Simulation summary

Within DFT-r2SCAN, La2AlSi3 (No. 44) is found to have a phonon-limited resistivity at 300 K of 23 μΩ cm.
Within r2SCAN, from the optical spectrum, KSrSb2O6 (Fm-3m) is found to have a plasma energy of the free electrons of 4.15 eV.
ordered Cs0.5Na0.5H (No. 129) was studied in DFT-HSE06, where its theoretical band gap equals 3.7 eV.
Within DFT-r2SCAN, Ga6S7 (No. 156) is found to have a volume of 22 Å³/atom.
Ga2AsSeI (No. 31) was studied in rev-vdW-DF2, where its volume equals 28 Å³/atom.
AlNb(CN2)4 (No. 13) was studied in r2SCAN+D4, where its volume equals 13 Å³/atom.
Within DFT-r2SCAN, RbSr2Nb3O10 (P4/mmm) is found to have a mean electron mass of 0.45 m_e.
Within DFT-r2SCAN, SrTa2O6 (No. 123) is found to have a net moment of 0.0 μB/atom.
Within DFT-HSE06, CsKTeO3 (P-3m1) is found to have a theoretical least direct gap of 4.84 eV.
TaO2F (No. 123) was studied in DFT-HSE06, where its energy of formation equals -3.0 eV/atom.
K4CaBi2 (R-3m) was studied in DFT-HSE06, where its theoretical least direct gap equals 0.46 eV.
Ti3RhH (No. 131) was studied in r2SCAN+rVV10, where its density equals 6.35 g/cm³, its energy above competing phases equals 130 meV/atom, its cohesive energy equals 5.01 eV/atom and its states at Fermi level equals 0.77 per eV per atom.
BaCu2Se2 (I4/mmm) was studied in DFT-r2SCAN, where its energy of formation equals -1.0 eV/atom.
Within DFT-r2SCAN, Li2HF (P3m1) is found to have a theoretical band gap of 5.3 eV.
B2SO6 (No. 5) was studied in r2SCAN+rVV10, where its volume equals 11 Å³/atom.
LiIr2B (Fm-3m) was studied in DFT-PBE, where its spin polarisation of the current, negative for the minority spin equals 0.0 %.
Mg2BiI (P-3m1) was studied in DFT-HSE06, where its theoretical least direct gap equals 1.38 eV.
Within DFT-r2SCAN, Nb2Bi (P4/nmm) is found to have an energy of formation of 0.0 eV/atom.
half-Heusler YNiBi was studied in r2SCAN with spin-orbit coupling, where its share of the conduction edge's spins on one axis in r2SCAN equals 50 %, its spin splitting at the conduction edge in r2SCAN equals 28 meV, its spin splitting at the valence edge in r2SCAN equals 0.000 meV, its split-off energy of the valence edge in r2SCAN equals 0.463 eV and its Rashba coefficient of the conduction edge in r2SCAN equals 0.47 eV Å.
BaIn (Pm-3m) was studied in DFT-r2SCAN, where its volume equals 39 Å³/atom.
Within DFT-HSE06, Te6O11Cl2 (No. 4) is found to have a theoretical least direct gap of 4.18 eV.
Within DFT-PBEsol, BaSbTe2 (P4/mmm) is found to have a volume of 31 Å³/atom.
Within r2SCAN+rVV10, half-Heusler TiIrSb (F-43m) is found to have a lowest optical vibration at Γ of 195 cm⁻¹, a highest vibration at Γ, with the longitudinal shift of 268 cm⁻¹ and a mean frequency of the polar vibrations of 210 cm⁻¹.
D0c Pt3Al was studied in DFT-r2SCAN, where its density equals 17.23 g/cm³, its energy above competing phases equals -32 meV/atom, its cohesive energy equals 5.89 eV/atom and its states at Fermi level equals 0.48 per eV per atom. When Pt3Al (phase not stated) is measured, the density is 17.453 g/cm³ (X-ray).
Within DFT-r2SCAN, LiIn3 (No. 139) is found to have an energy of formation of -0.2 eV/atom.
Within DFT-r2SCAN, BaTaNbO6 (No. 26) (remark: without LO-TO splitting) is found to have a top optical phonon of 838 cm-1.
Within PBEsol with the coupling to phonons, PtTi3N2 (No. 194) is found to have a Sommerfeld coefficient γ of 8.58 mJ/(mol K²).
Within DFT-HSE06, Sn2(BO3)Cl (No. 150) is found to have a theoretical band gap of 3.7 eV.
Within DFT-r2SCAN, LuB2C2 (P4/mbm) is found to have a least plasma energy over polarisations of 5.30 eV and a plasmonic quality −ε1/ε2 at 633 nm of 0.00.
Within r2SCAN+rVV10, BaPbF6 (No. 148) is found to have an energy of formation of -3.0 eV/atom.
Ba2SnI6 (No. 147) was studied in r2SCAN+rVV10, where its density equals 5.27 g/cm³, its energy above competing phases equals 15 meV/atom and its cohesive energy equals 3.40 eV/atom.
CsAgBr2 (No. 63) was studied in r2SCAN+rVV10, where its static permittivity equals 8.